First-principles data

When Si on Zr's site in monoclinic ZrO2 in P21/c (charge -1, spin 1/2, about C1 symmetry, nucleus: Zr with 7 O at 2.04 to 2.28 Å, 3.46 Å from the atom with the most spin) is calculated with DD-PBE0 on HSE06 geometries, the quadrupole coupling eQVzz/h of ⁹¹Zr is -18.3 MHz and the net spin on the atom (in its Voronoi cell) is 0.012 electrons.